## gaseous MnCp(CO)(PH3)⁻, anion of: carbonyl(cyclopentadienyl)(phosphine)manganese
ωB97M-V//ωB97X-D3(BJ) results
ground-state spin multiplicity: 2

## gaseous Ir(CH3O)3F3
ωB97M-V//ωB97X-D3(BJ) results
ground-state spin multiplicity: 4

## gaseous Ru(CO)4(py)⁺, cation of: tetracarbonyl(pyridine)ruthenium
ωB97M-V//ωB97X-D3(BJ) results
ground-state spin multiplicity: 2

## gaseous CoI(CO)3
ωB97M-V//ωB97X-D3(BJ) results
ground-state spin multiplicity: 3

## gaseous CoCp(CO)(CNMe)⁺, cation of: carbonyl(cyclopentadienyl)(methyl isocyanide)cobalt
ωB97M-V//ωB97X-D3(BJ) results
ground-state spin multiplicity: 2

## gaseous IrHCl3I
ωB97M-V//ωB97X-D3(BJ) results
ground-state spin multiplicity: 3

## gaseous IrO(Me-amd)(CO), Me-amd: N,N'-dimethylacetamidinate
ωB97M-V//ωB97X-D3(BJ) results
ground-state spin multiplicity: 3

## gaseous MnCp(CO)(OH2)⁺, cation of: aqua(carbonyl)(cyclopentadienyl)manganese
ωB97M-V//ωB97X-D3(BJ) results
ground-state spin multiplicity: 6

## gaseous Ti(CH3CH(CH3)O)3(CH3C(CH3)O)
ωB97M-V//ωB97X-D3(BJ) results
ground-state spin multiplicity: 2

## gaseous MoO(OOH)Cl2
ωB97M-V//ωB97X-D3(BJ) results
ground-state spin multiplicity: 2

## gaseous FeCpEt(CO)2⁻, anion of: dicarbonyl(cyclopentadienyl)(ethyl)iron
ωB97M-V//ωB97X-D3(BJ) results
ground-state spin multiplicity: 2

## gaseous Re(CH3)Cl4
ωB97M-V//ωB97X-D3(BJ) results
ground-state spin multiplicity: 3